Simulation summary

FeNi5Al2 (space group I4/mmm) / EAM (force field) / volume per atom: 12 Å^3/atom
Zn6Si2NF (space group No. 225) / DFT-PBEsol / formation enthalpy: 0.2 eV atom⁻¹
YSi3 (space group Cmcm), at 2 GPa / DFT-PBEsol / volume per atom: 18 Å^3/atom
BaMgAsF (space group P4/nmm) / PET-MAD-S 1.6 (machine-learned potential) / formation enthalpy: -2.3 eV atom⁻¹